{"compound": "Sn_In near the a-Al2O3/a-In3GaZn2O8 interface", "system": "interface 1, depth 2.4 Å into a-In3GaZn2O8, 5 oxygen neighbors", "method": "r2SCAN", "remark": "one site in one model; shallow levels aren't counted", "stable charge across the gap of amorphous In3GaZn2O8 [e]": 1}